Calculated properties

formula; case; method; remark; segregation energy from the same sort of site in bulk NiSi (negative if bound) at the most stable site [eV]
S on the Si site at the (011) twin boundary in MnP-type NiSi; solute coverage 1.51 atoms/nm²; r2SCAN; not checked against measurements; -0.22